Calculated properties

Task: estimate the HSE06 result for the Ga2InSb3(110) surface (Cmc2_1, no. 36) (4.3 Å film).
Answer: E_vac − E_VBM 5.47 eV

Q: What does HSE06 give for a 2D form of ordered MoTe1.5Se0.5 (remark: doubtful)?
A: The E_vac − E_VBM is 5.15 eV.